Simulation summary

Crystal & Space group & Method & Result \\
\hline
Sb(N3)3 & P-1 & r2SCAN+rVV10 & hole effective mass at 13 degrees from the direction perpendicular to the ab plane 1.0 m₀; hole band mass in a direction inclined at 11° to [100] 1.4 m₀; hole effective mass at 15° from the b axis 2.6 m₀ \\
Sr$_{2}$CuO$_{2}$F$_{2}$ & I4/mmm, tetragonal & r2SCAN meta-GGA & hole effective mass in the ab plane 0.35 m₀ \\